Computed values

At the HSE level, interstitial C near the polar-face SiO2/4H-SiC interfaces, model 3 (1.5 Å into the 4H-SiC from interface 1, the Si face, (0001), of 4H-SiC against SiO2, bonded to 2 C + 1 Si at charge +2, bonded to 1 C + 3 Si at charge -2) (remark: one site in one model; the defect moves or rebonds away from this site; its depth differs with its charge; this method missed its lab check; includes rebonding) shows an E_vert(+1 → 0) − E_V in 4H-SiC of 2.28 eV, a Franck-Condon relaxation energy in charge state 0 after the vertical transition from +1 of 0.98 eV, an E_vert(0 → +1) − E_V in 4H-SiC of 0.56 eV, a Franck-Condon relaxation energy in charge state +1 after the vertical transition from 0 of 0.73 eV and a mass-weighted structural difference between the equilibrium geometries in charge states +1 and 0 of 10.8 amu^½ Å.
According to DD-RSH-CAM, a Ba-for-In substitution (Ba_In) in ordered In0.25Al0.75P (P-43m) (ordered phase of the alloy) has a d_NN(Ba–P) at q = +1 of 2.89 angstrom, a distance of the Ba atom from the lattice site, charge +1 of 0.83 angstrom, a d_NN(Ba–P) at q = 0 of 2.86 angstrom, a distance of the Ba atom from the lattice site, charge 0 of 0.47 angstrom, a d_NN(Ba–P) at q = -1 of 2.88 angstrom and a distance of the Ba atom from the lattice site, charge -1 of 0.13 angstrom.
At the r²SCAN level, an O atom (bonded to 4 Zn; 3.25 Å from the defect) at interstitial H (charge -1; as a hydroxyl; nearest metals Zn at 2.3 Å, Zn at 2.4 Å, Zn at 2.5 Å, Ga at 2.5 Å and Zn at 2.7 Å) in amorphous ternary oxide containing gallium and zinc in a mole ratio of 1 to 5 (remark: not checked against measurements; a learned potential made the glass; metals trap two of the electrons, and in HSE06 such forms are almost never as stable as charge +1; includes a lasting rearrangement of the glass; without the cell's charged background, about 0.2 eV higher per unit of positive charge; with the core hole its sign may differ) shows an O 1s BE shift (initial state only) vs. mean O BE of the defect-free film of 0.15 eV and an O 1s BE shift (initial state only, same atom, defective minus pristine) of -0.09 eV.
According to PBEsol ΔSCF on r2SCAN+rVV10 geometries, an Al atom (bonded to 3 C, and to O of the surface) of intact adsorbed AlMe3 on bare amorphous Al2O3 (coverage 0.90 per nm²) (remark: its lab check passed, but had no case like this; one small patch, and a learned potential made the glass; its calibration, in a metal, may not carry over; at best metastable, as a reacted form is lower) has an Al 2p3/2 core ionization energy (relative to the vacuum level of the surface with no adsorbate, calibrated using one experimental peak) of 78.88 eV.